Compound; Case; Functional; Remark; Ni–O distance in the transition state, breaking bond [Å]; Magnitude of the TS imaginary frequency with the slab atoms held fixed [cm⁻¹]; net QTAIM charge on the adsorbate in the transition state [e]; Change in forward activation energy on including zero-point energy [eV]
the reaction Ni(dmap)* → Ni* + dmap* on Al-terminated Ni2Al3(10-11); dmap: 1-dimethylamino-2-propoxide; rev-vdW-DF2; an earlier saddle may be higher; 2.66; 99; -2.68; -0.01